InGaZnO₄ in the amorphous state, In atom (bonded to 5 O; 2.99 Å from the defect) at an O vacancy (charge +2; the missing O was bonded to 1 In, 1 Ga and 2 Zn; nearest metals Zn at 1.9 Å, Ga at 2.1 Å, Zn at 2.5 Å, In at 3.0 Å and Ga at 3.1 Å)
functional: LAK on r2SCAN geometries
remark: such values missed their lab check, which had only other elements; a learned potential made the glass
quadrupole coupling C_Q of ¹¹⁵In: -144 MHz